Simulation summary

1. hexagonal TaSi2: DFT-PBE unit-cell parameter a 4.807 Å, lattice constant c 6.594 Å, ρ 8.952 g cm⁻³, ⟨d_NN⟩ 2.583 Å; vs experiment: a = 4.78, c = 6.564 Å (hexagonal), density 9.1 g/cm³ (C40)
2. NbMoS3Se (#156), -0.5% uniaxial strain along [1-100]: PBE+D3(BJ) unit-cell parameter a 3.247 Å, lattice constant c 12.08 Å, ρ 5.462 g cm⁻³, ⟨d_NN⟩ 2.449 Å, min. Se–1NN distance 2.530 Å, distance from selenium to the furthest atom in its first coordination sphere 2.534 Å
3. SnSi2Ge3 (#156): DFT-PBEsol unit-cell parameter a 4.047 Å, lattice constant c 9.955 Å, ρ 4.619 g cm⁻³, ⟨d_NN⟩ 2.431 Å, min. Ge–1NN distance 2.382 Å, distance from germanium to the furthest atom in its first coordination sphere 2.639 Å
4. indium gallium aluminum oxide InGaAl2O6 (#8): DFT-PBE unit-cell parameter a 12.24 Å, length of lattice vector b 3.055 Å, lattice constant c 6.070 Å, ρ 5.070 g cm⁻³, ⟨d_NN⟩ 1.891 Å, β angle of the conventional unit cell 105.1 degrees
5. tantalum vanadium hafnium silicide TaV2HfSi4 (#47), at 4 GPa: DFT-PBEsol unit-cell parameter a 3.451 Å, length of lattice vector b 4.339 Å, lattice constant c 7.547 Å, ρ 8.430 g cm⁻³, ⟨d_NN⟩ 2.546 Å, mean Hf-site bond distance (CN = 12) 2.748 Å
6. tantalum niobium sulfide TaNbS5 (#6): DFT-PBE unit-cell parameter a 4.913 Å, length of lattice vector b 4.764 Å, lattice constant c 7.792 Å, ρ 4.164 g cm⁻³, ⟨d_NN⟩ 2.392 Å, β angle of the conventional unit cell 108.3 degrees
7. tantalum niobium vanadium nitride TaNb3VN5 (#8), -1.2% biaxial strain in the (001) plane: DFT-r2SCAN unit-cell parameter a 7.502 Å, length of lattice vector b 2.884 Å, lattice constant c 9.934 Å, ρ 9.399 g cm⁻³, ⟨d_NN⟩ 2.155 Å, min. Nb–1NN distance 2.139 Å
8. 3C-SiC (F-43m), at 10 GPa: DFT-PBE unit-cell parameter a 4.316 Å, ρ 3.312 g cm⁻³, ⟨d_NN⟩ 1.869 Å, min. C–1NN distance 1.869 Å, distance from carbon to the furthest atom in its first coordination sphere 1.869 Å, relative volume variation -4.242 %; vs experiment: SiC (3C, F-43m) at ambient pressure: a = 4.36 Å (300 K); SiC (β, F-43m) at ambient pressure: density 3.22 g/cm³ (X-ray density)
9. vanadium iron nickel silicide VFeNiSi (#119), at 8 GPa: DFT-PBE unit-cell parameter a 4.038 Å, lattice constant c 5.444 Å, ρ 7.243 g cm⁻³, ⟨d_NN⟩ 2.435 Å, min. V–1NN distance 2.435 Å, distance from vanadium to the furthest atom in its first coordination sphere 2.855 Å
10. barium strontium titanium oxide Ba2SrTi3O9 (#25), +1% uniaxial strain along [010]: DFT-PBE unit-cell parameter a 3.957 Å, length of lattice vector b 12.01 Å, lattice constant c 4.108 Å, ρ 5.527 g cm⁻³, ⟨d_NN⟩ 2.080 Å, min. Ba–1NN distance 2.790 Å
11. In5GaTe4Se2, two-dimensional (2D) nanosheet: DFT-PBEsol unit-cell parameter a 4.144 Å, length of lattice vector b 21.42 Å, ⟨d_NN⟩ 2.676 Å, z_max − z_min of the atomic positions 5.694 Å, min. Se–1NN distance 2.474 Å, distance from selenium to the furthest atom in its first coordination sphere 2.670 Å
12. Bi2Br3I3, sheet: DFT-PBE unit-cell parameter a 7.596 Å, length of lattice vector b 13.18 Å, ⟨d_NN⟩ 2.973 Å, z_max − z_min of the atomic positions 3.772 Å, min. Br–1NN distance 2.896 Å, distance from bromine to the furthest atom in its first coordination sphere 2.944 Å